Crystal, Method, Remark, Result
the Σ3 (11-1)/(-1-15)[1-10] asymmetric tilt grain boundary in bcc Mo, RPBE, the same calculation in r2SCAN missed its lab check, interfacial energy of the grain boundary 0.951 J/m2
asymmetric 22.6° grain boundary (13 -11 3)/(7 13 -9) (Σ13) in CsCl-type RuAl, RPBE, not checked against measurements, specific grain boundary energy 1.37 J/m2
the Σ3 (11-1)/(-1-15)[1-10] asymmetric tilt grain boundary in fcc Ir, RPBE, the same calculation in r2SCAN missed its lab check, interfacial energy of the grain boundary 1.395 J/m2
"fcc Cu bicrystal boundary of asymmetric tilt type, 34.3° about [110], plane pair (6̄ 6 5)/(1 1̄ 3̄)", r2SCAN meta-GGA, not checked against measurements; may depend on the cell's size, specific grain boundary energy 0.79 J/m2